Computed values

Compound & Symmetry & System & Theory & Distance between Ca and its nearest neighbor As in the 0 charge state [Å] & Δr(Ca) from the lattice site, q = 0 [Å] \\
\hline
Al$_4$Sb$_3$As & P$\bar{4}$3m & Ca substitutional on Al (CaAl), chemically ordered alloy & DD-RSH-CAM & 2.77 & 0.57 \\